Calculated properties

When F on O's site next to interstitial F in monoclinic ZrO2 [P21/c] (charge +1, spin 1/2, on the O site with 3 Zr at a mean 2.09 Å, about C1 symmetry, nucleus: Zr with 6 O at 2.05 to 2.29 Å and 2 F at 2.25 to 2.30 Å, 2.29 Å from the atom with the most spin) is calculated with PBEsol on HSE06 geometries (remark: the isotropic part lacks core polarization), the b(⁹¹Zr) (axial hf coupling, A∥ = a + 2b) is 0.39 MHz.
When a La_Zr center in HfZrO4 [Pc, No. 7] (polar orthorhombic phase, Hf and Zr in alternate (001) planes, charge +1, spin 1, about C1 symmetry, nucleus: Zr with 7 O at 2.02 to 2.28 Å, 7.23 Å from the atom with the most spin) is calculated with r²SCAN on HSE06 geometries (remark: a lower, rearranged state exists; the defect's images may have set the spin's place; the isotropic part lacks core polarization; in a test radical the isotropic part was over 25% off the all-electron value), the b(⁹¹Zr) (axial hf coupling, A∥ = a + 2b) is -0.42 MHz.